First-principles data

* wurtzite AlN in P6_3mc, (11-20)-oriented surface, 7.8 Å film: HSE electron affinity (EA) 2.6 eV [expt.: AlN (wurtzite, P63mc): electron affinity 1.9 eV (298 K)]